Computed values

crystal & symmetry & method & remark & energy relative to the Pbca structure [meV/atom] \\
\hline
AuSi2 & I4/mmm, no. 139 & DFT-HSE06 & doubtful: it includes the strain energy of another functional's geometry & 442.1 \\